Computed values

NbIr<sub>4</sub> (I4/m, No. 87); HSE06; density of states within about 0.2 eV of the Fermi level 0.567 states/eV per atom; shear modulus (Hill average) 199.3 GPa; Young's modulus (Hill average) 502.1 GPa; elastic constant C11 590.5 GPa; elastic constant C12 203.0 GPa; elastic constant C13 251.8 GPa
Zr<sub>3</sub>Ga<sub>5</sub> (Pmmm, No. 47); r2SCAN; density of states within about 0.2 eV of the Fermi level 0.453 states/eV per atom
HfZrPt<sub>2</sub>Ga<sub>4</sub> (Amm2, No. 38); r2SCAN; density of states within about 0.2 eV of the Fermi level 0.347 states/eV per atom
L12 PtNi<sub>3</sub> (Pm-3m, No. 221), (110) biaxial strain, ε<sub>∥</sub> = +2%, ε<sub>⊥</sub> = 0; LDA; density of states within about 0.2 eV of the Fermi level 1.782 states/eV per atom; mean Fermi velocity 2.371 10⁵ m/s; spin polarisation near the Fermi level -53.82 %; largest spin moment on one atom 0.609 μB; energy relative to the unstrained cell 15.65 meV/atom; mean in-plane stress, positive in tension 10.58 GPa
KSrTi<sub>2</sub>O<sub>6</sub> (P4/mmm, No. 123); optB88-vdW+U; density of states within about 0.2 eV of the Fermi level 0.471 states/eV per atom
MgRuPb<sub>2</sub>O<sub>6</sub> (C2/m, No. 12); PBEsol; density of states within about 0.2 eV of the Fermi level 0.414 states/eV per atom; spin polarisation near the Fermi level 24.11 %; shear modulus (Hill average) 53.01 GPa; Young's modulus (Hill average) 140.8 GPa; largest spin moment on one atom 0.765 μB; Poisson's ratio (Hill average) 0.328
YPt<sub>2</sub>Si<sub>2</sub> (I4/mmm, No. 139); HISS; density of states within about 0.2 eV of the Fermi level 0.441 states/eV per atom
CrB-type scandium monosilicide; LDA; density of states within about 0.2 eV of the Fermi level 0.521 states/eV per atom; mean Fermi velocity 4.266 10⁵ m/s
CaCu4P2 (R-3m), +1% biaxial strain in the (0001) plane; r2SCAN+D3(BJ)-ATM; density of states within about 0.2 eV of the Fermi level 0.170 states/eV per atom; energy relative to the unstrained cell 2.341 meV/atom; mean in-plane stress, positive in tension 2.486 GPa
BaCaCd<sub>2</sub>Ag<sub>2</sub> (P-3m1, No. 164); r2SCAN+SOC; density of states within about 0.2 eV of the Fermi level 0.611 states/eV per atom
V<sub>2</sub>MoTe<sub>6</sub> (C2/m, No. 12), [010] axis strained by -2.25%, remaining dimensions unchanged; SOGGA; density of states within about 0.2 eV of the Fermi level 0.484 states/eV per atom
BaSr<sub>2</sub>AlO (P4/mmm, No. 123), constrained to the BaSr<sub>2</sub>InO lattice; optB86b-vdW; density of states within about 0.2 eV of the Fermi level 0.854 states/eV per atom